Computed values

* Ga2AsPS6Se2 (P1, triclinic): LDA (remark: doubtful: it includes the strain energy of another functional's geometry) ΔH_mix relative to GaAsS3Se (P1) and GaPS3Se (P1) 0.972 meV/atom
* W4Si3Ge5 (Imm2, orthorhombic), at 15 GPa: r2SCAN+SOC average DOS within approximately ±0.4 eV of the Fermi level 0.150 states/eV per atom
* WN (Pnma): HSE06 (remark: doubtful: it includes the strain energy of another functional's geometry) energy relative to the Cm phase 182.3 meV/atom
* ZrTi2Pd3Si3 (P3m1, trigonal): HSE06 heat of formation -0.82 eV/atom
* K3Ag3Sb2 (R-3m, rhombohedral): r2SCAN cell length a 6.148 Å, lattice parameter c 22.79 Å, crystallographic density Dx 4.570 g/cm3, mean distance to the closest neighbouring atom 3.081 Å, mean K–neighbor distance (14 nearest neighbors) 3.814 Å
* Ag2Ga2S3Se (C2, monoclinic): HISS calculated band-gap energy 2.64 eV
* GaAlP2 (P3m1, trigonal), +3.6% shear strain between [1-100] and [0001]: r2SCAN (remark: without LO-TO splitting) highest optical phonon frequency at Γ 445 1/cm
* TaNbCN (P63mc): PBEsol+DMFT calculated band-gap energy 0.00 eV